First-principles data

Calculations on SnHg3STe3 [P3m1] with GGA-PBEsol yield a density of states within about 0.2 eV of the Fermi energy of 0.078 states/eV per atom.

With r²SCAN, we obtain for MnCo2InN [P4/mmm] (+1.6% uniaxial strain along [001], other dimensions held) a density of states within about 0.2 eV of the Fermi energy of 0.466 states/eV per atom, a spin polarization near EF of -53.00 % and a highest spin magnetic moment among all atomic sites of 3.382 μB.

Calculations on TiMo3 [Immm] with r²SCAN yield a density of states within about 0.2 eV of the Fermi energy of 0.623 states/eV per atom and a mean carrier speed at the Fermi energy of 5.266 10⁵ m/s.

With r²SCAN+SOC, we obtain for PtAl5 [P-3m1] a density of states within about 0.2 eV of the Fermi energy of 0.362 states/eV per atom.

Calculations on Heusler Co2MnGa [Fm-3m] with WC yield a density of states within about 0.2 eV of the Fermi energy of 0.540 states/eV per atom, a mean carrier speed at the Fermi energy of 1.928 10⁵ m/s, a spin polarization near EF of 78.12 %, a highest spin magnetic moment among all atomic sites of 2.556 μB, a spin-orbit-induced magnetic anisotropy energy (positive for an easy axis) of 0.000 meV per atom and a uniaxial magnetocrystalline anisotropy constant Ku (positive for easy axis) of 0.000 MJ/m³. In experiments on it, the ordered moment is 3 μB (L21, for Mn).

Calculations on Sn5C4O [Immm] ((001)-plane biaxial strain: +3%, cell clamped out of plane) with HSE06 yield a density of states within about 0.2 eV of the Fermi energy of 0.135 states/eV per atom, a ΔE vs. the undeformed cell of 28.13 meV per atom and a mean in-plane stress (negative in compression) of 10.17 GPa.

With vdW-DF, we obtain for Sb [Im-3m] (at 4 GPa) a density of states within about 0.2 eV of the Fermi energy of 0.651 states/eV per atom and a mean carrier speed at the Fermi energy of 13.68 10⁵ m/s.

With GGA-PBEsol, we obtain for Ba2NiPtSe6 [P-3m1] a density of states within about 0.2 eV of the Fermi energy of 0.425 states/eV per atom.